Computed values

Within r²SCAN + SOC, mobile electrons in C6H12O14P2Zn (P-1, no. 2) is found to have a Seebeck coefficient at 900 K and a carrier concentration of 1e+18 cm⁻³ of -747 μV/K, a Seebeck coefficient at 900 K and a carrier concentration of 1e+19 cm⁻³ of -548 μV/K, a Seebeck coefficient at 900 K and a carrier concentration of 1e+20 cm⁻³ of -349 μV/K and a Seebeck coefficient at 900 K and a carrier concentration of 1e+21 cm⁻³ of -142 μV/K.

Within HSE06 + SOC, holes in CdCN3H6I3 (Cc) is found to have a Seebeck coefficient at 300 K and a carrier concentration of 1e+18 cm⁻³ of 572 μV/K, a Seebeck coefficient at 300 K and a carrier concentration of 1e+19 cm⁻³ of 377 μV/K, a Seebeck coefficient at 300 K and a carrier concentration of 1e+20 cm⁻³ of 204 μV/K and a Seebeck coefficient at 300 K and a carrier concentration of 1e+21 cm⁻³ of 74 μV/K.

BaFe2(PO4)2 (P1, no. 1) (at T = 600 K) was studied in r²SCAN+U, where its κ_ph ∥ a equals 2.0 W m⁻¹ K⁻¹, its κ_lat (b axis) equals 2.1 W m⁻¹ K⁻¹ and its c-axis phonon thermal conductivity k_ph equals 1.2 W m⁻¹ K⁻¹.

LiNbO3 (C2/c, no. 15) was studied in DFT-HSE06, where its high-frequency dielectric constant equals 3.77, its RI equals 1.94, its refractive index anisotropy (Δn) equals 0.361, its sub-bandgap reflectance equals 0.103 and its electronic contribution to the polarizability equals 6.89 Å³ per formula unit. In the lab, LiNbO3 (R3c) shows an electronic permittivity of 4.5 (single crystal, at 1060 nm, square of refractive index at 1.06 um), a refractive index of 2.2 (average index) and a size of the birefringence of 0.09 (single crystal, at 589 nm).

Mg2C3 (C2/m, no. 12) (at T = 600 K) was studied in DFT-r2SCAN, where its 50% quantile of the κ_L-weighted phonon frequency distribution equals 138 cm⁻¹ and its 90% quantile of the κ_L-weighted phonon frequency distribution equals 318 cm⁻¹.

Within HSE06 + SOC, HgZnSe2 (P-4m2, no. 115) is found to have a S (undoped, 600 K) of -524 μV/K and a S (undoped, 900 K) of -348 μV/K.

MgSe (R3m) was studied in r²SCAN+rVV10, where its mean force-constant self-term for Mg equals 100 N/m and its mean force-constant self-term for Se equals 112 N/m.

NaCuSe (P4/nmm, no. 129) was studied in DFT-r2SCAN, where its maximum polar-mode LO frequency ω_LO equals 204 cm⁻¹.

Within DFT-r2SCAN, CdZn4Se5 (I-4m2, no. 119) is found to have a largest longitudinal piezoelectric stress constant of 0.07 C m⁻², a largest longitudinal piezoelectric charge coefficient of 1.0 pC/N, a maximum shear piezoelectric coefficient d of 2.1 pC/N, a hydrostatic piezoelectric strain coefficient (magnitude) of 0.0 pC/N, a longitudinal g_max of 11.1 mV m/N and a highest thickness coupling coefficient k_t² of 0.0 %.

Mobile holes (h⁺) in NASICON-type NaZr2(PO4)3 was studied in HSE06 + SOC, where its Seebeck coefficient at 900 K and a carrier concentration of 1e+18 cm⁻³ equals 729 μV/K, its Seebeck coefficient at 900 K and a carrier concentration of 1e+19 cm⁻³ equals 531 μV/K, its Seebeck coefficient at 900 K and a carrier concentration of 1e+20 cm⁻³ equals 333 μV/K and its Seebeck coefficient at 900 K and a carrier concentration of 1e+21 cm⁻³ equals 140 μV/K.

Within r²SCAN + SOC, mobile electrons in AgOCN (P21/m, no. 11) is found to have a peak τ-scaled power factor σS²/τ at 300 K of 9.0 ×10¹⁰ W/(m K² s), a peak τ-scaled power factor σS²/τ at 600 K of 29 ×10¹⁰ W/(m K² s) and a peak τ-scaled power factor σS²/τ at 900 K of 51 ×10¹⁰ W/(m K² s).

Mobile holes (h⁺) in Bi3InSn2Se8 (C2/m, no. 12) was studied in HSE06 + SOC, where its Seebeck coefficient at 900 K and a carrier concentration of 1e+18 cm⁻³ equals -82 μV/K, its Seebeck coefficient at 900 K and a carrier concentration of 1e+19 cm⁻³ equals -72 μV/K, its Seebeck coefficient at 900 K and a carrier concentration of 1e+20 cm⁻³ equals 70 μV/K and its Seebeck coefficient at 900 K and a carrier concentration of 1e+21 cm⁻³ equals 126 μV/K.